Calculated properties

Compound; Space group; Case; Method; Remark; Highest optical phonon frequency at Γ [cm⁻¹]
GaIn2Y2N5; R-3m; -1.5% biaxial strain in the (10-10) plane; PBEsol; without LO-TO splitting; 590
GaCr3; Fm-3m; -; HSE06; without LO-TO splitting; 235
Ni2TiTaGe4; P4mm; at 10 GPa; PET-OMat-S (machine-learned potential); without LO-TO splitting; 302
Sr2SeF2; I4/mmm; -; r2SCAN; without LO-TO splitting; 318
Rb2HfCl2I4; C2/m; +1% uniaxial strain along [100]; PBEsol; without LO-TO splitting; 289
LaPdSn; P-62m; +4.5% uniaxial strain along [11-20]; CHGNet 0.3.0 (machine-learned potential); without LO-TO splitting; 105
In2ZnSc; P4/mmm; -; r2SCAN; without LO-TO splitting; 235
NiTaGe; Pnma; -; PET-OMAD-S (machine-learned potential); without LO-TO splitting; 301
YBrCl2; P1; -; r²SCAN+D3(BJ); without LO-TO splitting; 271
Pt5Mn; Cmmm; -; HSE06; without LO-TO splitting; 220
SrCaIr2Fe2Si4; C222; on the lattice of SrCaIr2Fe2Ge4; r2SCAN; without LO-TO splitting; 447
ZnGePAs; R3m; -; PET-OMAD-S (machine-learned potential); without LO-TO splitting; 371